Computed values

ordered Ga₀.₇₅Al₀.₂₅P₀.₇₅Sb₀.₂₅ in R3m / MACE-MPA-0 (machine-learned potential) / G_VRH: 34.33 GPa / Young's modulus (Voigt–Reuss–Hill average): 88.86 GPa / elastic stiffness coefficient c11: 118.9 GPa / elastic stiffness coefficient c12: 46.08 GPa / elastic stiffness coefficient c13: 44.66 GPa / elastic stiffness coefficient c33: 140.6 GPa
Na₂LiRhH₆ in Fm3̄m / PET-OMAD-S (machine-learned potential) / G_VRH: 32.95 GPa / Young's modulus (Voigt–Reuss–Hill average): 77.82 GPa / elastic stiffness coefficient c11: 78.55 GPa / elastic stiffness coefficient c12: 21.71 GPa / elastic stiffness coefficient c44: 36.37 GPa / Hill-averaged Poisson ratio: 0.181
Al₅InAs₆ in P31m / PET-OMat-S (machine-learned potential) / G_VRH: 36.64 GPa / Young's modulus (Voigt–Reuss–Hill average): 92.49 GPa / mixing enthalpy with respect to P63mc InAs and P63mc AlAs: 3.968 meV per atom / Hill-averaged Poisson ratio: 0.262 / hardness (Vickers, empirical estimate): 5.533 GPa / vL (polycrystal): 5.355 km s⁻¹
Sc₄TiMnNi₆ in P3̄m1 / MACE-MPA-0 (machine-learned potential) / G_VRH: 47.66 GPa / Young's modulus (Voigt–Reuss–Hill average): 125.8 GPa / highest Γ-point phonon frequency of the simulation cell: 277.3 1/cm / Hill-averaged Poisson ratio: 0.320 / vL (polycrystal): 5.453 km s⁻¹ / vt (polycrystal): 2.807 km s⁻¹
geikielite (MgTiO₃) / PET-MAD-S 1.6+D3(BJ) (machine-learned potential) / G_VRH: 94.48 GPa / Young's modulus (Voigt–Reuss–Hill average): 239.9 GPa / elastic stiffness coefficient c11: 329.5 GPa / elastic stiffness coefficient c12: 137.1 GPa / elastic stiffness coefficient c13: 89.46 GPa / elastic stiffness coefficient c33: 283.7 GPa
ordered Mg₀.₅Hg₀.₅S in Cm / PET-MAD-S 1.6 (machine-learned potential) / G_VRH: 16.69 GPa / Young's modulus (Voigt–Reuss–Hill average): 45.53 GPa / Hill-averaged Poisson ratio: 0.364 / vL (polycrystal): 3.976 km s⁻¹ / vt (polycrystal): 1.840 km s⁻¹ / Debye temperature from elastic wave velocities: 212.9 K
CaSnN₂ in R3̄m / DFT (PBEsol) / G_VRH: 97.72 GPa / Young's modulus (Voigt–Reuss–Hill average): 241.7 GPa / elastic stiffness coefficient c11: 301.0 GPa / elastic stiffness coefficient c12: 98.03 GPa / elastic stiffness coefficient c13: 72.32 GPa / elastic stiffness coefficient c33: 290.4 GPa
ordered In₀.₈Ga₀.₂P₀.₂Sb₀.₈ in Cm / PET-OMat-S+D3(BJ) (machine-learned potential) / G_VRH: 21.83 GPa / Young's modulus (Voigt–Reuss–Hill average): 56.57 GPa / Hill-averaged Poisson ratio: 0.295 / hardness (Vickers, empirical estimate): 3.297 GPa / vL (polycrystal): 3.700 km s⁻¹ / vt (polycrystal): 1.994 km s⁻¹